Calculated properties

At the r²SCAN level, NiCu in Pmmn, no. 59 shows an E_form of 0.1 eV/atom.

According to r²SCAN, Ba2NpO4 in I4/mmm, no. 139 has an E_form of -3.2 eV/atom.

At the r²SCAN level, Pd2Au3Al2 in C2/m, no. 12 shows an E_form of -0.5 eV/atom.

According to r²SCAN, Na3MnCr3S8 in R-3m, no. 166 has an E_form of -1.2 eV/atom.

According to r²SCAN+U, RbBa2PuO6 in P2_1/c, no. 14 has an E_form of -2.7 eV/atom.

At the r²SCAN+U+rVV10 level, CsLiFe2I8 in P-3, no. 147 shows an E_form of -0.7 eV/atom.

According to r²SCAN+U, Fe2(O2)F5 in Imma has an E_form of -2.0 eV/atom.

At the r²SCAN level, La2Pd6Au in P-3m1, no. 164 shows an E_form of -0.7 eV/atom.

According to r²SCAN+U, ZnMn3(P2O7)2 in P2_1/c, no. 14 has an E_form of -2.4 eV/atom.

At the r²SCAN+rVV10 level, Cs2CeI4Cl2 in C2/m shows an E_form of -1.9 eV/atom.

At the r²SCAN+rVV10 level, C16H14N2O3S2 in P-1, no. 2 shows an E_form of -0.1 eV/atom.

According to r²SCAN, CsKCd2F6 in P4/mmm, no. 123 has an E_form of -2.7 eV/atom.

At the r²SCAN level, Na4(BrO3)(ClO3)3 in R3, no. 146 shows an E_form of -0.7 eV/atom.

According to r²SCAN, Zr2CuAu in P4mm has an E_form of -0.4 eV/atom.

According to r²SCAN, Sc4CoAl3 in P4/mmm, no. 123 has an E_form of -0.5 eV/atom.

According to r²SCAN, Sc3PtAl3Si2 in P-62m, no. 189 has an E_form of -0.9 eV/atom.

At the r²SCAN+rVV10 level, C7H8ClN3O4 in Cc shows an E_form of -0.3 eV/atom.

According to r²SCAN, SrRh3 in R-3m has an E_form of -0.2 eV/atom.

At the r²SCAN level, Y3Ni2In4 in P-6, no. 174 shows an E_form of -0.6 eV/atom.

According to r²SCAN, BiTiTeO6 in P-31c has an E_form of -1.8 eV/atom.

According to r²SCAN+rVV10, La6P2Se3S in C2/m has an E_form of -2.2 eV/atom.

According to r²SCAN, VCoRuZn in F-43m, no. 216 has an E_form of -0.2 eV/atom.

According to r²SCAN, beta-NbPd3 in Pmmn, no. 59 has an E_form of -0.4 eV/atom.

At the r²SCAN level, Gd3Pt4 in R-3 shows an E_form of -1.2 eV/atom.

According to r²SCAN, Na4CeNp3N8 in R-3m, no. 166 has an E_form of -1.1 eV/atom.

At the r²SCAN+rVV10 level, RbKTl2I4 in P2/m shows an E_form of -1.2 eV/atom.

According to r²SCAN, La4CuIn in C2/c has an E_form of -0.2 eV/atom.

At the r²SCAN+rVV10 level, La2ZnSb in Amm2, no. 38 shows an E_form of -0.9 eV/atom.

According to r²SCAN, BaCaAl in I4mm, no. 107 has an E_form of -0.1 eV/atom.

According to r²SCAN, Mg13Au2 in P-1, no. 2 has an E_form of -0.2 eV/atom.

According to r²SCAN, V5W2Fe in I4/mmm, no. 139 has an E_form of 0.0 eV/atom.

At the r²SCAN level, CdPt(PO4)2 in C2/m, no. 12 shows an E_form of -1.8 eV/atom.